{"formula": "Zr5Ti3N8", "sg": "P4/mmm", "case": "P substituting for N (site 2 of 5), 12.5% P", "xc": "AM05", "density of states N(E) averaged over approximately EF ± 0.4 eV [states/eV per atom]": 0.432}
{"formula": "hafnium titanium vanadium selenide HfTi₂VSe₈", "sg": "P2/m", "xc": "r2SCAN", "density of states N(E) averaged over approximately EF ± 0.4 eV [states/eV per atom]": 0.333, "spin polarization near EF [%]": 58.78, "largest local magnetic moment (spin contribution) [Bohr magnetons]": 1.478}
{"formula": "LaTiPO", "sg": "P4/nmm", "case": "Y substituting for La, 1 in 8", "xc": "HSE06", "remark": "doubtful: it includes the strain energy of another functional's geometry", "ΔE_sub [eV]": 0.03}
{"formula": "SiO2", "sg": "Cmc21", "case": "N substituting for O (site 2 of 5), 1 in 16", "xc": "PBEsol", "cell spin magnetic moment [Bohr magnetons]": 1, "largest local magnetic moment (spin contribution) [Bohr magnetons]": 0.559}
{"formula": "Ti-Ni-Al compound TiNi₂Al", "sg": "P6₃/mmc", "case": "neutral Ni-on-Ti antisite defect (NiTi), 32-atom cell", "xc": "mBEEF", "density of states N(E) averaged over approximately EF ± 0.4 eV [states/eV per atom]": 0.659}
{"formula": "Pt-Ni-Cu-Al compound PtNi₂CuAl₂", "sg": "P4mm", "xc": "PBEsol", "atomic volume [Å³/atom]": 12.2}
{"formula": "V-Al compound VAl₁₂", "sg": "Im3̄", "case": "(001) face, 11.3 Å film", "xc": "r²SCAN+rVV10", "remark": "doubtful: the cells may be in different spin or electronic states, so their differences needn't come from the stated change", "density of states N(E) averaged over approximately EF ± 0.2 eV [states/eV per atom]": 0.450}
{"formula": "ordered InP₀.₈₇₅As₀.₁₂₅", "sg": "Pmmm", "xc": "HSE06", "density of states N(E) averaged over approximately EF ± 0.4 eV [states/eV per atom]": 0.366}
{"formula": "Ba-Rh-Cu compound BaRhCu₂", "sg": "R3m", "case": "neutral Rh-on-Cu antisite defect (RhCu) (site 2 of 2), 32-atom cell", "xc": "r²SCAN+SOC", "remark": "doubtful: the average over energy may be far from the value at the Fermi level itself, and can even change the other way", "density of states N(E) averaged over approximately EF ± 0.4 eV [states/eV per atom]": 0.548}
{"formula": "Pb3Cd2S5", "sg": "C2/m", "case": "neutral S vacancy (site 3 of 3), 30-atom cell", "xc": "r2SCAN", "avg. 1NN radial relaxation around the defect (+ outward, − inward) [Å]": -0.121, "largest displacement magnitude among host-lattice atoms [Å]": 0.129}
{"formula": "monoclinic hafnia", "case": "As-for-O substitution (AsO) (3-fold site), 1 in 16", "xc": "PBEsol", "cell spin magnetic moment [Bohr magnetons]": 1, "largest local magnetic moment (spin contribution) [Bohr magnetons]": 0.376}
{"formula": "Ga₅NAs₄", "sg": "Imm2", "case": "neutral As-site vacancy (VAs) (site 2 of 2), 30-atom cell, from the pure elements", "xc": "LDA", "remark": "doubtful: it includes the strain energy of another functional's geometry", "E_f [eV]": 2.78}
{"formula": "Al₃B₂P₃As₂", "sg": "R3m", "case": "neutral Al-site vacancy (VAl) (next to 4 P), 70-atom cell", "xc": "TASK", "remark": "doubtful: the moment doesn't fit the electron count, so bands are partly filled on this k-mesh", "cell spin magnetic moment [Bohr magnetons]": 0.542, "largest local magnetic moment (spin contribution) [Bohr magnetons]": 0.068}
{"formula": "YAlSi", "sg": "I41md", "case": "(110) surface, 4.3 Å film", "xc": "HSE06", "remark": "doubtful: it includes the strain energy of another functional's geometry", "surface formation energy [J/m2]": 1.21}
{"formula": "IrPt3Ni3", "sg": "R-3", "case": "(10-11) surface, 11.0 Å film", "xc": "PBEsol", "magnetic moment per atom [μB/atom]": 0.35}
{"formula": "calcium cobalt antimonide CaCo₆Sb₄", "sg": "P6̄m2", "case": "Ge-for-Sb substitution (GeSb) (9-fold site), 1 in 12", "xc": "HSE06", "remark": "doubtful", "cell spin magnetic moment [Bohr magnetons]": 22.02, "largest local magnetic moment (spin contribution) [Bohr magnetons]": 1.579}